DFT results

Task: estimate the r²SCAN molecular dynamics result for the recoil ejection of CuI from the surface of clean Cu(111) surface after addition of 4.6 I/nm² (kick along the outward normal to the group CuI as a whole with ligands that it shared with its neighbours, which has 9 Cu-Cu and 2 I-Cu bonds to the surface and whose Cu lies 2.22 Å below the highest atom, 0.66 nm² cell at 0 K) (remark: not checked against measurements).
Answer: estimated final outward KE of escaped CuI following a recoil of 6.109 eV 0.15 eV, estimated final outward KE of escaped CuI following a recoil of 6.347 eV 0.61 eV and estimated final outward KE of escaped CuI following a recoil of 6.898 eV 1.48 eV